atomic Cl adsorbed on hydroxylated hexagonal La2O3(0001), with 10.0 OH per nm², areal density of adsorbates: 0.83 nm⁻² by r2SCAN+rVV10 (remark: not checked against measurements; one of several forms of this termination; the surface is metastable, as it has a lower form) -> adsorption energy (negative if bound) -2.47 eV, adsorption energy (against half a free Cl2 molecule) -1.16 eV
low-density amorphous InGaZnO4 (5.24 g/cm³), Ga atom (neighbours O at 1.84, 1.84 and 1.84 Å; H at 1.65 Å; nearest metal Zn at 2.87 Å; 1.65 Å from the defect) at an O vacancy holding one H (charge -1; as H on metal; the missing O was bonded to 1 In, 1 Ga and 1 Zn; nearest metals Ga at 1.8 Å, Zn at 2.1 Å, In at 2.3 Å, Zn at 2.9 Å and Zn at 3.2 Å) by LAK ΔSCF on r2SCAN geometries (remark: not checked against measurements; a learned potential made the glass; it may ionize in a larger cell; metals trap two of the electrons, and in HSE06 such forms are almost never as stable as charge +1; without the cell's charged background, about 0.2 eV higher per unit of positive charge) -> core-level Ga 2p binding-energy shift (relative to its element's mean in the defect-free film) 0.15 eV
cubic aluminum phosphide, As_{Al} defect, uncharged by HSE06 (remark: from a small supercell, whose images affect the defect strongly) -> distance from As to P (the 4 nearest P) 2.49 Å, stretching force constant between As and P (the 4 nearest P) 4.1 eV/Å²
α-cristobalite SiO2(101) surface with 4.9 single silanol groups per nm², C atom (bonded to 2 H, C and Al; C-C 1.54 Å, C-Al 2.00 Å; one of 2 alike) of intact adsorbed Al(iBu)3, adsorbed at an areal density of 0.61/nm² by PBEsol ΔSCF on r2SCAN+rVV10 geometries (remark: its lab check passed, but had no case like this) -> core-level C 1s binding energy (from the vacuum level of the adsorbate-free surface, calibrated to one measured line) 288.44 eV